Simulation summary

According to r²SCAN, Nb3S6W [P6322, #182] has a formation energy of -1.1 eV/atom.

According to r²SCAN, Au3Ba2Ca2 [C2/m, #12] has a formation energy of -0.7 eV/atom.

According to r2SCAN+rVV10, Ca3Na2PaSe6 [C2/m, #12] has a formation energy of -2.0 eV/atom.

According to r²SCAN, Ag5Ga4 [Immm, #71] has a formation energy of 0.0 eV/atom.

At the r²SCAN level, AuGaSn [P4/nmm] shows a formation energy of -0.1 eV/atom.

At the r²SCAN level, AlMg2Pt3 [P-3m1, #164] shows a formation energy of -1.0 eV/atom.

According to r²SCAN, BIr2Zn2 [P4/mbm, #127] has a formation energy of -0.3 eV/atom.

According to r²SCAN, W5P4 [I4/m] has a formation energy of -0.4 eV/atom.